Simulation summary

With PBEsol, we obtain for Ag1 Ga2 P1 Te2 in I-4m2 a cell volume per atom of 26.3 Å³ per atom. Calculations on BaCaAu2P2 in P-3m1 with PET-MAD-S 1.6 (machine-learned potential) yield a cell volume per atom of 23.2 Å³ per atom. Calculations on Ge1 Pt5 in C2/m with PBEsol (remark: without LO-TO splitting) yield a highest optical phonon frequency at Γ of 240 cm^-1. Calculations on Cd1 Se1 Te4 Zn4 in R3m with HISS yield a bulk modulus B of 51 GPa. With HSE06, we obtain for Au3 Cu3 Hf3 Ti2 Zr1 in Cmm2 (+2.4% strain along [001], no Poisson relaxation) a calculated band gap Eg of 0.00 eV. With r2SCAN, we obtain for Sn1 Ti2 V1 in P4/mmm (lattice fixed to that of Ti2TaSn) an intrinsic resistivity at 300 K of 62.6 micro-ohm cm. With r²SCANh, we obtain for Ga2 Mg3 O6 in R3m a calculated band gap Eg of 4.06 eV. Calculations on Ag4 Al2 Gd5 Y1 in I4/mmm with SevenNet-0 (machine-learned potential) yield a formation energy from the elements of -0.36 eV/atom.